Compound & Symmetry & System & measured & Theory & Result \\
\hline
HfTa2C3 & I4/mmm & - & - & GGA-PBEsol & a-axis lattice constant 3.176 Å; c 13.46 Å; crystallographic density D$_x$ 14.11 g cm⁻³; mean NN distance 2.226 Å \\
brucite MgH$_2$O$_2$ & P$\bar{3}$m1 & -1% uniaxial strain along [11-20] & unstrained MgH2O2 (brucite, P-3m1): a = 3.147, c = 4.769 Å, density = 2.39 g/cm³ (given as specific gravity) & PBE+D3(BJ) & a-axis lattice constant 3.151 Å; c 4.591 Å; crystallographic density D$_x$ 2.469 g cm⁻³; mean NN distance 1.190 Å; minimum distance from O to its nearest neighbors 0.965 Å; longest center-to-vertex distance in the O coordination polyhedron 0.965 Å \\
tetragonal lanthanum nickel silicide LaNi$_2$Si$_2$ & I4/mmm & - & a = 4.111, c = 9.69 Å (BaAl4 type) & GGA-PBEsol & a-axis lattice constant 4.072 Å; c 9.572 Å; crystallographic density D$_x$ 6.539 g cm⁻³; mean NN distance 2.487 Å \\
calcium oxide & - & at 8 GPa & CaO (Fm-3m) at ambient pressure: density = 3.35 g/cm³ (theoretical density); CaO (cubic, Fm-3m) at ambient pressure: a = 4.811 Å (powder, phase in biochar gasified at 700 C, XRD Rietveld refinement) & GGA-PBEsol & a-axis lattice constant 4.673 Å; crystallographic density D$_x$ 3.650 g cm⁻³; mean NN distance 2.337 Å; minimum distance from O to its nearest neighbors 2.337 Å; longest center-to-vertex distance in the O coordination polyhedron 2.337 Å; ΔV/V -5.865 % \\
HgTe & F-43m & at 2 GPa & HgTe (F-43m) at ambient pressure: density = 8.17 g/cm³; HgTe (sphalerite, F-43m) at ambient pressure: a = 6.46 Å (298 K) & r²SCAN & a-axis lattice constant 6.481 Å; crystallographic density D$_x$ 8.008 g cm⁻³; mean NN distance 2.806 Å; minimum distance from Te to its nearest neighbors 2.806 Å; longest center-to-vertex distance in the Te coordination polyhedron 2.806 Å; ΔV/V -4.359 % \\
3C-SiC & F-43m & at 2 GPa & SiC (3C, F-43m) at ambient pressure: a = 4.359 Å (300 K), density = 3.2 g/cm³ (300 K) & GGA-PBEsol & a-axis lattice constant 4.343 Å; crystallographic density D$_x$ 3.251 g cm⁻³; mean NN distance 1.881 Å; minimum distance from Si to its nearest neighbors 1.881 Å; longest center-to-vertex distance in the Si coordination polyhedron 1.881 Å; ΔV/V -0.881 % \\
trigonal ordered AlP$_{0.5}$As$_{0.5}$ & P3m1 & +2.4% biaxial strain in the (11-20) plane & - & GGA-PBEsol & a-axis lattice constant 3.990 Å; c 6.618 Å; crystallographic density D$_x$ 2.966 g cm⁻³; mean NN distance 2.420 Å; minimum distance from P to its nearest neighbors 2.407 Å; longest center-to-vertex distance in the P coordination polyhedron 2.432 Å \\
AlB2-type TaB2 & P6/mmm & - & a = 3.1, c = 3.3 Å (hexagonal), density = 12.58 g/cm³ & r²SCAN & a-axis lattice constant 3.089 Å; c 3.308 Å; crystallographic density D$_x$ 12.30 g cm⁻³; mean NN distance 2.000 Å \\